DFT results

We ran DFT-r2SCAN on O7 Si2 Sr1 Zr1 (C2, #5) (remark: signs depend on the cell's orientation) and found that its linear electrooptic coefficient r41 (ionic term) is 2.17 pm/V, its linear electrooptic coefficient r43 (ionic term) is -1.64 pm/V, its linear electrooptic coefficient r32 (ionic term) is -1.30 pm/V, its linear electrooptic coefficient r22 (ionic term) is 0.60 pm/V, its linear electrooptic coefficient r52 (ionic term) is 0.47 pm/V and its linear electrooptic coefficient r63 (ionic term) is 0.31 pm/V. We ran DFT-r2SCAN on Bi1 O2 Y2 (I4/mmm, #139) and found that its pressure coefficient of the highest-frequency mode is 6.4 cm-1/GPa, its mode Grüneisen parameter of the highest-frequency phonon is 0.88, its minimum mode Grüneisen parameter γ_min (ω ≥ 50 cm-1) is 0.6 and its K0 is 74 GPa.